First-principles data

Formula  Case  Theory  Remark  Lower bound on the base-10 logarithm of the uptake rate on Cu(111) relative to HfO2 at 150 °C  Lower bound on the base-10 logarithm of the uptake rate on Cu(111) relative to HfO2 at 250 °C  Lower bound on the base-10 logarithm of the uptake rate on Cu(111) relative to HfO2 at 350 °C  log10(uptake rate on Cu(111) / uptake rate on HfO2) at 150 °C, upper limit  log10(uptake rate on Cu(111) / uptake rate on HfO2) at 250 °C, upper limit  log10(uptake rate on Cu(111) / uptake rate on HfO2) at 350 °C, upper limit
bare Cu(111) versus amorphous HfO2 with 6.7 OH per nm²  initial uptake of methoxo(methyl)bis(methylcyclopentadienyl)hafnium after the inhibitor acetylacetone (enol) (100 Pa; a layer with a one-molecule gap in each cell wherever it stays), precursor at 10 Pa  transition-state theory on r²SCAN+rVV10 (no better than guessing on published processes)  this method missed its lab check on sticking probabilities; first steps on ideal surfaces, not a film's selectivity; one patch of a glass that a learned potential made; the limits are for a further step that takes 1 s or no time; this approach missed its lab check on selectivity; uptake on Cu(111) is rough; uptake on HfO2 is rough  9.9  6.0  3.3  12.8  10.6  9.2